With HSE06, we obtain for Al2MgO4 spinel (-1.5% uniaxial deformation along [111]) a reflectance at 589 nm of 5.791 %, a refractive index at 589 nm of 1.634, an extinction coefficient at 589 nm of 0.000, a refractive index at 193 nm of 1.781 and an extinction coefficient at 193 nm of 0.000. Experimentally, unstrained Al2MgO4 (spinel, Fd-3m) has a refractive index of 1.72 (visible light).

With r2SCAN, we obtain for Zn2N (space group P42/mnm) (on the lattice of Co2N) a reflectance at 589 nm of 22.55 %, a refractive index at 589 nm of 0.814, an extinction coefficient at 589 nm of 0.956, a refractive index at 193 nm of 1.828 and an extinction coefficient at 193 nm of 1.094.